We ran TPSS on AuInSb2 (P3m1) and found that its theoretical band gap is 0.00 eV.
We ran WC on ordered Sn0.25Si0.75 (Pmma) (under uniaxial strain of +4.5% in the [010] direction, other dimensions fixed) and found that its theoretical band gap is 0.00 eV.
We ran r2SCAN meta-GGA on monoclinic HfO2 (under biaxial strain of -0.5% in the (010) plane) and found that its theoretical band gap is 4.57 eV. In the lab, unstrained HfO2 (monoclinic, P21/c) shows a band gap of 6.0 eV (approximate).
We ran PW91 on PbMn6GeC2 (P4/mmm) and found that its theoretical band gap is 0.00 eV.
When Ti3Na2Cl8 (R-3m) is calculated with DFT-LDA, the theoretical band gap is 0.00 eV.
When ordered In0.5Al0.5N (I-42d) (under biaxial strain of +2.4% in the (001) plane) is calculated with DFT (PBEsol), the theoretical band gap is 1.18 eV. In experiments on In0.5Al0.5N (alloy, wurtzite, P63mc), the optical gap is 2.56 eV (film, sputtered on sapphire, degenerate n-type 10^20-10^21 cm-3, Burstein-Moss shifted).
When a two-dimensional (2D) nanosheet of CrPS4 is calculated with HSE06 hybrid DFT, the theoretical band gap is 2.17 eV.
When ZnCdMg2S4 (C2/m) is calculated with DFT (PBEsol), the theoretical band gap is 1.23 eV.
We ran r2SCAN meta-GGA on SnGeTi2O8 (P3) (external pressure of 6 GPa) and found that its theoretical band gap is 4.26 eV.
We ran HSE06+D3(BJ) on BiRb6As (P4/mmm) and found that its theoretical band gap is 0.50 eV.
When Sc4Y3N7 (R-3m) (R-3m ordering, 14% unlike pairs) is calculated with HSEsol, the theoretical band gap is 0.81 eV.
We ran DFT (PBEsol) on Sr4MgZr3O10 (I-4m2) and found that its theoretical band gap is 0.00 eV.
When BiWF (P-6m2) (external pressure of 1 GPa) is calculated with DFT-LDA, the theoretical band gap is 0.00 eV.
When a two-dimensional (2D) nanosheet of MnI2 is calculated with WC, the theoretical band gap is 1.14 eV.
When alpha-AlF3 (R-3c) (under biaxial strain of +3% in the (0001) plane) is calculated with DFT (PBEsol), the theoretical band gap is 7.44 eV. When unstrained AlF3 (R-3c) is measured, the band gap is 11.0 eV (approximate value).
When ZnMg5O6 (Cm) is calculated with HSE06 hybrid DFT, the theoretical band gap is 4.42 eV.